DFT results

We ran r2SCAN on the (11-20) surface of B2PSb (R3m) (8.6 Å film) and found that its surface energy γ is 1.19 J m-2.
When the (11-20) surface of Ag2Cu4Pt (R3m) (4.1 Å film) is calculated with r2SCAN, the surface energy γ is 1.55 J m-2.
We ran vdW-DF3-opt2 on the (001) surface of YSeO3F (P21/c) (7.0 Å film) (remark: doubtful: it includes the strain energy of another functional's geometry) and found that its surface energy γ is 0.69 J m-2.
When the (110) surface of O4PtSn (I4_1md) (9.3 Å film) is calculated with HISS+SOC (remark: doubtful: it includes the strain energy of another functional's geometry), the surface energy γ is 1.91 J m-2.
We ran PBEsol on the (11-20) surface of CSi3 (P-6m2) (5.1 Å film) and found that its surface energy γ is 0.80 J m-2.
When the (11-20) surface of AsLi6Sb (P-6m2) (6.7 Å film) is calculated with mBEEF (remark: doubtful: it includes the strain energy of another functional's geometry), the surface energy γ is 0.63 J m-2.
We ran LDA on the (110) surface of AgBi2F8 (C2/m) (10.5 Å film) (remark: doubtful: it includes the strain energy of another functional's geometry) and found that its surface energy γ is 0.66 J m-2.
We ran HSE06 on the (11-20) surface of I3InSn (R-3) (8.0 Å film) and found that its surface energy γ is 0.07 J m-2.
We ran PBEsol on the (110) surface of Cr8W (I4/mmm) (12.1 Å film) and found that its surface energy γ is 3.66 J m-2.
We ran LDA on the (010) surface of Ru4Ni (Immm) (3.7 Å film) (remark: doubtful: it includes the strain energy of another functional's geometry) and found that its surface energy γ is 3.54 J m-2.
We ran r2SCAN+rVV10 on the (110) surface of CrMnAl2 (P4mm) (10.2 Å film) and found that its surface energy γ is 2.28 J m-2.
We ran LDA on the (100) surface of HfIr8 (I4/mmm) (8.2 Å film) (remark: doubtful: it includes the strain energy of another functional's geometry) and found that its surface energy γ is 3.80 J m-2.